Calculated properties

| formula | case | theory | remark | result |
|---|---|---|---|---|
| reaction Ni(CH2CHCH2)(Cp)* → Ni(Cp)* + CH2CHCH2* on Al-terminated Ni2Al3(10-11) | - | rev-vdW-DF2 | this method missed its lab check | forward activation barrier from the adsorbed reactant 0.29 eV; E$_{TS}$ − E(gas-phase reactant) -0.87 eV |
| the reaction Ni(CH2CHCH2)(Cp)* → Ni(CH2CHCH2)* + (Cp)* on Ni/Si-terminated NiSi(111) precovered with 7.8 Ni per nm² | 1.16 nm² cell | r²SCAN+rVV10//rev-vdW-DF2 | the same calculation in rev-vdW-DF2 missed its lab check on clean surfaces' barriers; an adsorbed state may be short-lived; only an estimate, as no saddle converged | forward activation barrier from the adsorbed reactant 0.13 eV |
| reaction NO* → N* + O* on Si/Ti-terminated C54-TiSi2(131) (axes a < b < c) | - | RPBE//rev-vdW-DF2 | - | forward activation barrier from the adsorbed reactant 0.38 eV |
| decomposition of NH$_{2}$* to NH* + H* over silicon-terminated tetragonal WSi$_{2}$(112) with preadsorbed nitrogen (7.2 atoms/nm²) | 1.24 nm² cell | rev-vdW-DF2 | this method missed its lab check on clean surfaces' barriers; the surface itself rearranges | forward activation barrier from the adsorbed reactant 1.58 eV; E$_{a}$,rev (from separately adsorbed products) 1.61 eV; ΔE$_{a}$,app (covered − clean), with gas-phase reference states -0.20 eV |
| decomposition of surface-bound RhCl(CO)$_{2}$ to surface-bound Rh(CO)$_{2}$ and Cl on Rh(211) with 7.5 coadsorbed CH$_{3}$ per nm² | 1.07 nm² cell | rev-vdW-DF2 | this method missed its lab check on clean surfaces' barriers; the layer rearranges into a higher form than its reference, and a lower one may exist; the barrier may be too high, as the path starts above the reactants' lowest state; the saddle has no imaginary mode on a rigid slab | forward activation barrier from the adsorbed reactant 0.33 eV |
| reaction MoO2(acac)2* → MoO2(CH3C(O)CC(CH3)O)(acac)* + H* on Mo(110) precovered with 9.1 O per nm² | 1.75 nm² cell, acac: acetylacetonate | optB88-vdW//rev-vdW-DF2 | the same calculation in rev-vdW-DF2 missed its lab check on clean surfaces' barriers; the barrier may be too high, as the path starts above the reactants' lowest state | forward activation barrier from the adsorbed reactant 1.31 eV; E$_{TS}$ − E(gas-phase reactant) -3.74 eV; ΔE$_{a}$,app (covered − clean), with gas-phase reference states 1.53 eV |
| Ir(hfac)(CO)$_{2}$* → Ir(CF$_{3}$C(O)CC(CF$_{3}$)O)(CO)$_{2}$* + H* on Ir(111) with 5.6 NH nm⁻² preadsorbed | 1.61 nm² cell, hfac: hexafluoroacetylacetonate | r²SCAN+rVV10//rev-vdW-DF2 | the same calculation in rev-vdW-DF2 missed its lab check on clean surfaces' barriers; the layer rearranges into a lower form than its reference; the layer has a lower arrangement that the search missed; the barrier may be too high, as the path starts above the reactants' lowest state; counts from the reactant's rearranged layer; the top may be too high, as its layer is in a higher form than the reactant's; the search may have missed a lower arrangement of the layer | forward activation barrier from the adsorbed reactant 1.76 eV |
| the reaction SiH3N(CH3)2* → N(CH3)2* + SiH3* on Si-terminated TaSi2(10-12) precovered with 7.9 CH3O per nm² | 1.53 nm² cell | optB88-vdW//rev-vdW-DF2 | the same calculation in rev-vdW-DF2 missed its lab check on clean surfaces' barriers; the surface itself rearranges; the layer rearranges into a lower form than its reference; an adsorbed state may be short-lived; it may split as it lands; the layer has a lower arrangement that the search missed; counts from the reactant's rearranged layer; the top may be too high, as its layer is in a higher form than the reactant's; the search may have missed a lower arrangement of the layer; may include a further rebuilding of the surface; only an estimate, as no saddle converged | forward activation barrier from the adsorbed reactant 1.61 eV |